Computed values

alpha-quartz GeO2 in P3121, Be on Ge's site / DD-RSH-CAM / Be–O nearest-neighbour bond length for charge +4: 1.65 Å / magnitude of the Be displacement from its lattice site for defect charge +4: 2.60 Å / Be–O nearest-neighbour bond length for charge +3: 1.48 Å / magnitude of the Be displacement from its lattice site for defect charge +3: 2.53 Å / Be–O nearest-neighbour bond length for charge +2: 1.43 Å / magnitude of the Be displacement from its lattice site for defect charge +2: 0.70 Å
orthorhombic PZO, Be_Zr center / DD-RSH-CAM (remark: this charge state isn't settled) / Be–O nearest-neighbour bond length for charge 0: 1.54 Å / magnitude of the Be displacement from its lattice site for defect charge 0: 1.10 Å / Be–O nearest-neighbour bond length for charge -1: 1.54 Å / magnitude of the Be displacement from its lattice site for defect charge -1: 1.08 Å / Be–O nearest-neighbour bond length for charge -2: 1.56 Å / magnitude of the Be displacement from its lattice site for defect charge -2: 1.05 Å